Calculated properties

Q: What does LDA give for a Sn-on-In substitution (site 2 of 2) in triclinic In₂Ga₆AsSb₇ [P1, no. 1] (substitution level 1/6) (remark: doubtful)?
A: The substitution energy is 0.52 eV.

Q: What does r2SCAN+D3(BJ) give for a Pb-on-Te substitution in hexagonal GaTe (substitution level 1/16) (remark: doubtful)?
A: The substitution energy is 2.30 eV.

Task: estimate the r2SCAN result for a Re-on-Fe substitution (site 1 of 2) in hexagonal BaFeO₃ (substitution level 1/6).
Answer: substitution energy -1.72 eV

Q: What does HSE06 give for a Sn-on-Nb substitution in beta-Nb₂C [P3̄1m, no. 162] (substitution level 1/18) (remark: doubtful: it includes the strain energy of another functional's geometry)?
A: The substitution energy is 3.42 eV.

Task: estimate the SevenNet-0 (machine-learned potential) result for Ti substituting for Sn in Ba3ScSn2O9 [P-3m1] (1 in 6).
Answer: substitution energy -4.51 eV

Q: What does LDA give for a W-on-Mo substitution in tetragonal intermetallic MoPd₆Al [P4/mmm, no. 123] (substitution level 1/4) (remark: doubtful: it includes the strain energy of another functional's geometry)?
A: The substitution energy is 0.01 eV.

Task: estimate the HSE06 result for a Ta-on-Ca substitution (next to 6 Ge) in hexagonal calcium indium germanide (CaInGe) [P6₃/mmc, no. 194] (substitution level 1/12) (remark: doubtful: it includes the strain energy of another functional's geometry).
Answer: substitution energy 3.58 eV

Q: What does PBEsol give for Ga substituting for Sn (site 2 of 2) in Sn3Si5 [P-4m2] (1 in 12)?
A: The substitution energy is -0.05 eV.

Task: estimate the r2SCAN result for a Ta-on-Hf substitution (6-fold site) in monoclinic hafnium vanadium tin antimonide (Hf₁₀VSnSb₄) [C2, no. 5] (substitution level 1/20).
Answer: substitution energy 0.47 eV

Task: estimate the LDA result for a Cl-on-S substitution in orthorhombic W₂STe₃ [Pmn2₁, no. 31] (substitution level 1/4) (remark: doubtful: it includes the strain energy of another functional's geometry).
Answer: substitution energy 1.35 eV

Task: estimate the r2SCAN+rVV10 result for a Br-on-Se substitution (site 3 of 4) in monoclinic Li₂ZnGeSe₄ [Pc, no. 7] (substitution level 1/16).
Answer: substitution energy 0.14 eV

Q: What does r2SCAN give for a Ta-on-Ca substitution (next to 3 Ga, 7 In and 3 Pt) in monoclinic intermetallic Ca₂Pt₂In₃Ga [Cm, no. 8] (substitution level 1/8)?
A: The substitution energy is 3.04 eV.

Q: What does r2SCAN+rVV10 give for a Te-on-S substitution (site 2 of 3) in a sheet of HfPt₂S₃Se₃ (substitution level 1/9)?
A: The substitution energy is 0.05 eV.

Q: What does PBEsol give for a La-on-Sr substitution in orthorhombic intermetallic SrPd₂Ga₅ [Immm, no. 71] (substitution level 1/4)?
A: The substitution energy is -0.64 eV.

Q: What does optB88-vdW give for a La-on-Sr substitution (site 1 of 2) in trigonal intermetallic Ba₇Sr₄Ca [P3̄m1, no. 164] (substitution level 1/16) (remark: doubtful: it includes the strain energy of another functional's geometry)?
A: The substitution energy is 0.75 eV.

Q: What does PBEsol give for a Zr-on-Sc substitution (site 3 of 4) in trigonal yttrium scandium indium nitride (YSc₄InN₆) [P3m1, no. 156] (substitution level 1/12)?
A: The substitution energy is -0.39 eV.

Q: What does optPBE-vdW give for a Ge-on-As substitution in orthorhombic CuAsSe [Pnma, no. 62] (substitution level 1/8)?
A: The substitution energy is -0.25 eV.

Task: estimate the r2SCAN+SOC result for a Cl-on-Te substitution in Th3P4-type La₃Te₄ (substitution level 1/16) (remark: doubtful: it includes the strain energy of another functional's geometry).
Answer: substitution energy -0.52 eV

Task: estimate the PBEsol result for a S-on-Cl substitution in monoclinic Sr₃SiCl₂ [C2/m, no. 12] (substitution level 1/10).
Answer: substitution energy -0.21 eV

Task: estimate the r2SCAN+SOC result for a Cs-on-Ba substitution in tetragonal intermetallic Ba₂Pd₄CuSn₃ [P4̄m2, no. 115] (substitution level 1/8) (remark: doubtful: it includes the strain energy of another functional's geometry).
Answer: substitution energy 2.45 eV

Q: What does PBEsol give for a Cr-on-Cu substitution in LTO La₂CuO₄ (substitution level 1/4)?
A: The substitution energy is -2.52 eV.

Q: What does LDA give for a Co-on-Pt substitution in rhombohedral intermetallic RuPt₂Al₄ [R3̄m, no. 166] (substitution level 1/8) (remark: doubtful: it includes the strain energy of another functional's geometry)?
A: The substitution energy is 1.66 eV.

Q: What does PET-OMat-S (machine-learned potential) give for an Al-on-N substitution in cubic CuBC₄N₄ [P4̄3m, no. 215] (substitution level 1/16)?
A: The substitution energy is 4.89 eV.

Q: What does r2SCAN give for a Si-on-Al substitution (next to 6 Al, 3 Co, 2 Rh and 3 Ru) in trigonal intermetallic RuRhCoAl₃ [P3m1, no. 156] (substitution level 1/18)?
A: The substitution energy is 0.08 eV.